Simulation summary

Calculations on the Σ3 (111)[1-10] symmetric tilt CSL boundary in CsCl-type RhAl with Al substituted by Mo (one impurity atom per 0.61 nm²) with DFT-PBEsol (remark: not checked against measurements) yield a segregation energy from a substitutional site in bulk RhAl (negative if bound) (most stable site) of -0.33 eV.